First-principles data

compound; symmetry; method; result
C10H20Cl2CuN4O10; No. 2; r2SCAN+rVV10; "effective mass of holes at an angle of 23° to [110] 10 m_e; effective mass of holes at an angle of 19° to [1−11] 20 m_e"
Co1 O4 Sb2; No. 84; r2SCAN+U; "mh (∥ ab) 12 m_e; hole effective mass along c 4.2 m_e"
C7H5FN2S; P21/c; r2SCAN+rVV10; "mh* (∥ b) 2.2 m_e; mh at 11° to [100] 5.9 m_e; mh at 11° to the (001) plane normal 31 m_e"
potassium lanthanum zirconium sulfide (K3La3ZrS8); No. 166; r2SCAN+rVV10; "mh (∥ ab) 1.6 m_e; hole effective mass along c 5.0 m_e"
Cl1 Hg2 P3; No. 15; r2SCAN; "mh at 20° to the (001) plane normal 0.45 m_e; mh* (∥ b) 0.69 m_e; effective mass of holes at an angle of 20° to [10−1] 0.89 m_e"
CsGaH4; Pnma; r2SCAN; "effective hole mass parallel to a 2.6 m_e; mh* (∥ b) 4.0 m_e; hole effective mass along c 6.6 m_e"
Sr3In2As4; C2/c; r2SCAN+rVV10; "mh at 20° to the (001) plane normal 0.16 m_e; effective mass of holes at an angle of 6° to [10−1] 0.60 m_e; mh* (∥ b) 0.67 m_e"
cesium titanium oxide (Cs2Ti6O13); No. 12; r2SCAN; "mh* (∥ b) 1.8 m_e; mh at 15° to [100] 5.9 m_e; mh at 15° to the (001) plane normal 9.8 m_e"
Fr1 H1 Se1; No. 87; r2SCAN+rVV10; "mh (∥ ab) 2.7 m_e; hole effective mass along c 0.76 m_e"
HoAl3Cl12; P3112; r2SCAN+rVV10; mh (∥ ab) 29 m_e
magnesium chromium nitride (Mg3CrN3); No. 63; r2SCAN; "effective hole mass parallel to a 1.1 m_e; hole effective mass along c 2.8 m_e"
BaMg2MnH8; P42/mmc; r2SCAN; "mh (∥ ab) 6.9 m_e; hole effective mass along c 4.2 m_e"